Calculated properties

formula; symmetry; case; theory; remark; magnetization M [μ_B/atom]; measured
MnAu2GeS4; I-42m; -; DFT (PBE); -; 0.6; -
RuCaO2Se; P4/mmm; -; DFT-LDA; doubtful; 0.0; -
FePbO2; P4/mmm; -; DFT (r2SCAN); -; 0.9; -
Ce2TeI2; -; sheet; DFT-LDA; -; 0.4; -
FeScGe; P-62m; FM; DFT (PBEsol); -; 0.6; -
Fe; Im-3m; started as bcc; DFT (PBEsol); -; 2.1; saturation moment per atom 2.22 μB (ground state)
Ca3Mn2O7; Cmcm; -; DFT-LDA; -; 0.5; -
Pd3FeMn2; Cmmm; -; LAK; -; 1.9; -
tetragonal RuSrO3; I4/mcm; (110) biaxial strain, ε = +1.5%; DFT (r2SCAN); -; 0.4; unstrained RuSrO3 (perovskite): saturation moment per atom 0.32 μB (approximate, ground state)
Co6Ba2P5; I4/mmm; -; DFT (PBE); -; 0.0; -
FeSc3C4; Immm; -; DFT-LDA; -; 0.0; -
ZrMo2IrSi4; Pm; -; DFT (r2SCAN); -; 0.1; -
NbCrCSi; R3m; (0001) biaxial strain, ε = -2.4%; vdW-DF-cx; -; 0.0; -
MnSb2F12; -; ultrathin sheet, uniaxially strained in-plane by +0.75%, normal to a shortest lattice vector; DFT (PBEsol); -; 0.3; -
Mn2LiN2F2; Cm; (001) biaxial strain, ε = -0.5%; PBE+U; not the ground state; 1.0; -
CuNa2F4; P21/c; (100) biaxial strain, ε = +1.5%; DFT (PBE); -; 0.1; -
PdNi; R-3m; -; DFT (r2SCAN); -; 0.6; -
Co4Mn5Be3O16; C2; -; DFT (r2SCAN); -; 0.2; -
NiNa2O2; I4/mmm; -; DFT (PBEsol); not the ground state; 0.4; -
Sr2RhO4; I4/mmm; -; DFT (r2SCAN); -; 0.2; -
PdPtFe2; P4/mmm; alternating spin-up and spin-down (110) planes; DFT (PBEsol); -; 0.0; -
TaFeNaO4; P4322; -; PBE+U; -; 0.0; -
Al6Ga3Co2Ca; P6/mmm; -; DFT (PBE); -; 0.0; -
TiNiGe; F-43m; on the lattice of TiNiSn; TASK; -; 0.0; -